Simulation summary

titanium mononitride (Fm-3m), cleavage fracture on a (100) plane decorated with P_N substitutional defects, 2.79 P per nm² or 1 per 4 primitive cells of the plane, neutral cell, cut between atomic planes 2.12 Å apart, with Ti and N outermost on both sides by DFT (r2SCAN) => cohesive stress at a rigid separation of 2.2 Å 2.40 GPa